DFT results

Formula & Symmetry & Case & Functional & Remark & Result \\
\hline
tetragonal Ag₂Au₃Zn & P4/mmm & using the Ag₂Pd₃Zn cell parameters & PET-OMat-S (machine-learned potential) & without LO-TO splitting & highest phonon wavenumber at q = 0 (without LO–TO splitting) 195 1/cm \\
PoSe2 & C2/m & - & r2SCAN+D3(BJ) & doubtful & electron band mass 0.18 m_0 \\